4H-SiC(0001), with one OH on each top Si atom, ordered monolayer of the aminosilane C10H17NSi (O-H* + R-SiMe2(NMe2) → O-SiMe2R* + HNMe2, R = phenyl) by r²SCAN+rVV10 on rev-vdW-DF2 geometries (remark: this kind of calculation missed its lab check; on the hexagonally stacked one of this polytype's two terraces; at one density or more, the reference surface relaxed to a lower form) => packing density with the lowest energy per molecule (out of 2.04, 2.44 and 3.05) 2.04 molecules/nm²
amorphous In-Ga-O with In:Ga = 1:5, Ga atom (bonded to 5 O at 1.88 to 2.04 Å), undefected host, quenched structure no. 3 by r²SCAN with semicore states (remark: such values missed their lab check; a learned potential made the glass) => quadrupole coupling C_Q of ⁷¹Ga 18.4 MHz
bare bixbyite In$_2$O$_3$(111) slab, etch step CH2F2(g) → CH2F (on 1 O) + F (on 2 In) (CH2F2 breaking its C-F bond), simulation cell of 1.78 nm² by r²SCAN+rVV10 => change in the cell's outward dipole (with the products adsorbed, from the surface before the step) 0.08 e Å
Mo substituting for Al at the Σ3 (111)[1-10] symmetric tilt grain boundary in CsCl-type NiAl, 7.04 solute atoms per nm² by DFT-r2SCAN => shortest Mo-Ni distance 2.62 Å, shortest Mo-Al distance 2.92 Å, Bader charge of the Mo solute 0.56 e, expansion normal to the boundary, relative to the clean one 0.10 Å
amorphous Ga-Zn-O with Ga:Zn = 5:1, Ga atom (bonded to 5 O at 1.92 to 1.97 Å), undefected host, quenched structure no. 4 by r²SCAN with semicore states (remark: such values missed their lab check; a learned potential made the glass) => quadrupole coupling C_Q of ⁷¹Ga 24.4 MHz
HfZrO4 [Pc], Al on Hf's site next to F on O's site, polar orthorhombic phase, Hf and Zr in alternate (001) planes, charge +1, spin 1/2, on the O site with 2 Hf and 1 Zr at a mean 2.11 Å, about C1 symmetry, nucleus: Zr with 7 O at 2.02 to 2.43 Å, 2.43 Å from the atom with the most spin by r²SCAN on HSE06 geometries (remark: a lower, rearranged state exists) => quadrupole coupling eQVzz/h of ⁹¹Zr -49.2 MHz, net spin on the atom (in its Voronoi cell) -0.009 electrons
an adlayer of CH3O on Al-terminated Ni2Al3(10-11), 1.21 nm² cell by rev-vdW-DF2 (remark: the surface itself rearranges; at best metastable in rev-vdW-DF2; may be far too high, as forms that rebuild the surface were set aside) => work function (13.2 per nm²) 2.25 eV, mean Bader charge per adsorbate (13.2 per nm²) -0.91 e
Ni_i in amorphous TiSi$_2$O$_6$, charge state q = +3, electron chemical potential at midgap, average over the cells' most stable sites by DD-PBE0 on r²SCAN geometries (remark: not checked against measurements; a learned potential made the glass; the glass settled further in some cells; charge or spin leaves the guest in some cells; an electronic state is unsure) => solution energy (against a free Ni atom) -1.41 eV
InP [#186], WZ, [10$\bar{1}$0] tension, other σ$_{ij}$ = 0 by DFT-PBEsol (remark: the same calculation in r2SCAN missed its lab check) => ideal tensile strength (first peak of the true stress) 11.9 GPa
amorphous In-Ga-Zn oxide (In:Ga:Zn = 1:3:6), O atom (neighbours Ga at 1.88 Å (which has 4 O), Ga at 1.90 Å (3 O), Ga at 1.94 Å (4 O); 3.78 Å from the defect) at an O vacancy holding one H (charge 0; as H on metal; the missing O was bonded to 1 Ga and 3 Zn; nearest metals Zn at 1.8 Å, Zn at 2.0 Å, Ga at 2.2 Å, Zn at 2.5 Å and Zn at 3.2 Å) by DFT-r2SCAN (remark: not checked against measurements; a learned potential made the glass; this form is never the stable one in HSE06) => isotropic ¹⁷O hyperfine coupling -148 MHz, principal ¹⁷O hyperfine value (smallest in size) -133 MHz, principal ¹⁷O hyperfine value (middle in size) -133 MHz, principal ¹⁷O hyperfine value (largest in size) -179 MHz
(10$\bar{1}$0) face of beta-Si$_3$N$_4$ bearing 4.5 NH$_2$ and 4.5 NH species per square nanometre, O atom (bonded to Si of the surface; accepting 2 H bonds from N) of reacted O2 (split into O (on Si) and H2NO (with NH2 from the slab, with no bond to the surface)), coverage 0.76 × 10¹⁴ cm⁻² by PBEsol ΔSCF on r²SCAN+rVV10 geometries (remark: its lab check passed, but had no case like this; other products may be lower; less sure, as electrons probably drifted into a level that the hole pulls down) => core-level O 1s binding energy (from the vacuum level of the adsorbate-free surface, calibrated to one measured line) 533.77 eV
AlN, chromium-for-aluminum substitution (CrAl), charge -1, spin 2, about C3v symmetry, nucleus: Cr with 4 N at 2.03 to 2.07 Å, part of the defect and with the most spin by r²SCAN on HSE06 geometries (remark: not checked against measurements) => quadrupole coupling eQVzz/h of ⁵³Cr -48.3 MHz
protolysis of cyclopentadienyl(nitrosyl)nickel by CH$_3$OH in the gas phase, giving Ni(CH$_3$O)(NO) and cyclopentadiene by ωB97M-V//ωB97X-D3(BJ) (remark: spin-contaminated) => Eckart tunneling factor at the highest transition state (100 °C) 1, Eckart tunneling factor at the highest transition state (200 °C) 1, Eckart tunneling factor at the highest transition state (300 °C) 1, Eckart tunneling factor at the highest transition state (400 °C) 1
CO on hydroxyl-covered α-Al$_2$O$_3$ (1$\bar{1}$02) with μ1-OH and bridging OH densities of 4.1 and 4.1 nm⁻², respectively, molecularly adsorbed at 0.82 per nm² by r²SCAN+rVV10 (remark: not checked against measurements) => adsorption energy (negative if bound) -0.83 eV
gas-phase formation of SiH$_2$BrI and HI from SiH$_2$I$_2$ and HBr by protonolysis by ωB97X-D3(BJ) => activation entropy at 298 K and 1 bar (from separated reactants, singlet path) -135.7 J/(mol K), zero-point contribution to the activation enthalpy (from separated reactants, singlet path) -0.1 kJ/mol
Mg-substituted ZnS in the layered hexagonal phase, kept flat, with Mg at 25% cation-site occupancy, no applied stress, one SQS realization with cell contents Zn$_{36}$Mg$_{12}$S$_{48}$ by r²SCAN+rVV10 (remark: not checked against measurements) => lattice constant a 4.028 Å, lattice constant c 5.631 Å
Pt$_2$Al$_3$ [#164], isolated 2.08 nm thick (0001) slab, 20 atomic layers, Al termination top and bottom, bulk-truncated d$_{12}$(Al–Pt) = 0.97 Å by PBEsol + non-self-consistent spin-orbit coupling on rescaled r²SCAN geometries => density of states at the Fermi level 0.197 states/(eV atom)
a-InGaZnO (In:Ga:Zn = 3:2:1), In atom (bonded to 6 O; 2.77 Å from the defect) at an O vacancy with one H 2.0 Å away (charge -1; as H on metal; the missing O was bonded to 3 In and 1 Ga; the metals nearest to the vacant site are Ga at 1.8 Å, In at 1.8 Å, In at 2.2 Å, In at 2.4 Å and Ga at 3.8 Å) by LAK on r²SCAN geometries (remark: such values missed their lab check, which had only other elements; a learned potential made the glass; it may ionize in a larger cell; metals trap two of the electrons, and in HSE06 such forms are almost never as stable as charge +1) => quadrupole coupling C_Q of ¹¹⁵In 153 MHz
aqueous cleavage of the Si-O bond of Si-OH at a bridgehead of the cage Si(OSiH2O)3SiH (a cluster model of SiO2) by water, model with 3 extra explicit waters, reacting associatively in pure water by ωB97M-V/SMD//B3LYP-D4 (remark: this method missed its lab check) => Gibbs energy of the reactant complex relative to the separated reactants (25 °C) 17.5 kJ/mol, Gibbs energy of the first intermediate relative to the separated reactants (adduct, 25 °C) 49.9 kJ/mol, Gibbs energy of the second intermediate relative to the separated reactants (adduct, 25 °C) 85.9 kJ/mol, Gibbs energy of the third intermediate relative to the separated reactants (adduct, 25 °C) 47.2 kJ/mol, Gibbs energy of the fourth transition state relative to the separated reactants (Si-O breaks, 25 °C) 48.6 kJ/mol, Gibbs energy of the product complex relative to the separated reactants (25 °C) 17.7 kJ/mol
a-InGaZnO (In:Ga:Zn = 4:1:1), O atom (bonded to 4 In; to 2 In and 1 Zn without the defect; 2.67 Å from the defect) at interstitial H (charge -1; as a hydroxyl; nearest metals Zn at 2.4 Å, In at 2.6 Å, In at 2.7 Å, In at 3.0 Å and In at 3.3 Å) by HSE06 on r²SCAN geometries (remark: such values missed their lab check; a learned potential made the glass; metals trap two of the electrons, and in HSE06 such forms are almost never as stable as charge +1; includes a lasting rearrangement of the glass) => quadrupole coupling C_Q of ¹⁷O -2.26 MHz
Ta diffusion along the (21-31) twin boundary in hcp Ru by DFT-r2SCAN (remark: this method missed its lab check) => segregation energy from its most stable site in bulk Ru (negative if bound) -0.58 eV
the gas-phase ion-pair formation e⁻ + Zr(SiMe3)(OMe)3 → Zr(OMe)3⁺ + SiMe3⁻ + e⁻ by B2GP-PLYP-D3(BJ)//ωB97X-D3(BJ) (remark: not checked against measurements) => thermochemical threshold energy at 0 K 7.65 eV
reaction Ti(N(CH3)2)4* → Ti(CH3NCH2)(N(CH3)2)3* + H* on Si-terminated C54-TiSi2(111) precovered with 13.2 H per nm², in-plane cell area 1.82 nm² by rev-vdW-DF2 (remark: the layer has a lower arrangement that the search missed; the surface itself rearranges; counts from the reactant's rearranged layer; the search may have missed a lower arrangement of the layer; may include a further rebuilding of the surface) => C-H distance in the transition state (breaking bond) 1.78 Å, magnitude of the transition state's imaginary frequency (rigid slab) 569 cm-1, net Bader charge on the adsorbate in the transition state -0.84 e, zero-point correction to the forward barrier -0.10 eV
Mg$_3$CdTe$_4$ [#215], ruthenium-for-magnesium substitution (RuMg), ordered alloy by r²SCAN+rVV10 => distance from the Ru atom to its nearest neighbour, Te (charge +2) 2.56 Å, displacement of the Ru atom from the lattice site (charge +2) 0.02 Å, distance from the Ru atom to its nearest neighbour, Te (charge +1) 2.60 Å, displacement of the Ru atom from the lattice site (charge +1) 0.13 Å, distance from the Ru atom to its nearest neighbour, Te (charge -1) 2.71 Å, displacement of the Ru atom from the lattice site (charge -1) 0.00 Å
gaseous GaBr3(OMe2), name: tribromo(dimethyl ether)gallium by G0W0@ωB97X-D3(BJ)//ωB97X-D3(BJ) (remark: not checked against measurements) => binding energy of occupied level 14 (counted from the highest, with levels of like energy grouped) 18.4 eV, binding energy of occupied level 15 (counted from the highest, with levels of like energy grouped) 22.9 eV, binding energy of occupied level 16 (counted from the highest, with levels of like energy grouped) 23.5 eV, binding energy of occupied level 17 (counted from the highest, with levels of like energy grouped) 24.0 eV, binding energy of occupied level 18 (counted from the highest, with levels of like energy grouped) 24.8 eV, binding energy of occupied level 19 (counted from the highest, with levels of like energy grouped) 27.2 eV
Ga3-coordinated S that takes the place of an N dangling-bond atom near the interface of SiO$_2$ deposited on polar-face Al$_{0.25}$Ga$_{0.75}$N, interface 2 (SiO$_2$ on N-polar Al$_{0.25}$Ga$_{0.75}$N(000$\bar{1}$)), 1.1 Å into the Al$_{0.25}$Ga$_{0.75}$N by TASK (remark: one site in one model; the defect moves or rebonds away from this site; the same calculation in HSE06 missed its lab check) => transition level above valence band of Al0.25Ga0.75N (+2/0) 0.54 eV
rutile (TiO$_2$), technetium-for-titanium substitution (TcTi), charge -2, spin 3/2, about Cs symmetry, nucleus: Ti with 6 O at 2.00 to 2.03 Å, 3.58 Å from the atom with the most spin by DD-PBE0 on HSE06 geometries (remark: hardly checked against measurements for such a metal; this charge is never the stable one; much of the isotropic part may be the PAW potential's error; the orbital term is left out, and may be large) => isotropic ⁴⁷Ti hyperfine coupling a 6.82 MHz
aqueous cleavage of the Si-O bond of SiF-O at a corner of the prism Si6O9, on the edge between its two triangles, whose other corners bear H (a cluster model of SiO2) by F⁻, 3 additional explicit water molecules, 1 M etchant, associative mechanism by PBE0-D3(BJ)/SMD//B3LYP-D4 (remark: this method missed its lab check) => Gibbs energy of the product complex relative to the separated reactants (25 °C) -2.5 kJ/mol
encounter complex of the gas-phase protolysis AlH(CH$_3$)$_2$ + CH$_3$CH(CH$_3$)OH → AlH(CH$_3$CH(CH$_3$)O)(CH$_3$) + CH$_4$, spin singlet by PW6B95-D3(BJ)//ωB97X-D3(BJ) (remark: not checked against measurements) => enthalpy at 298 K relative to the separated reactants -87.6 kJ/mol
intermediate in the aqueous oxidation of the Si-H bond of Si(SiH3)(OH)2-H (a cluster model of silicon) by peracetic acid with HF, 3 further explicit waters, etchant at 1 mol/L, its parts already together, multistep oxidation; at this point: adduct by ωB97M-V/SMD//B3LYP-D4 => Si-H Wiberg bond order (bond to the leaving group) 0.86, intrinsic atomic orbital charge on the central Si 1.18 e, intrinsic atomic orbital charge on the leaving H -0.18 e
cyclo[CCCH$_2$CH$_2$CCHCH$_2$CH$_2$]* + O* → cyclo[CCCH$_2$CH$_2$CCCH$_2$CH$_2$]* + OH* on Ir(100) by rev-vdW-DF2 => C-H distance in the transition state (breaking bond) 1.27 Å, H-O distance in the transition state (forming bond) 1.38 Å, magnitude of the transition state's imaginary frequency (rigid slab) 1110 cm-1, net Bader charge on the adsorbate in the transition state -1.07 e, zero-point correction to the forward barrier -0.13 eV
the aqueous oxidation of the Si-Si bond of SiF3-Si(SiH3)(GeH3)2 (a cluster model of SiGe) by peracetic acid, 3 further explicit waters, etchant at 1 mol/L, multistep oxidation by ωB97M-V/SMD//B3LYP-D4 (remark: this method missed its lab check) => electronic energy of the reactant complex relative to the separated reactants -35.9 kJ/mol, electronic energy of the first transition state relative to the separated reactants (Si-O forms and H transfer) -22.6 kJ/mol, electronic energy of the intermediate relative to the separated reactants (adduct) -41.5 kJ/mol, electronic energy of the second transition state relative to the separated reactants (Si-O forms, Si-Si breaks, O-O breaks and H transfer) -16.3 kJ/mol, electronic energy of the product complex relative to the separated reactants -569.0 kJ/mol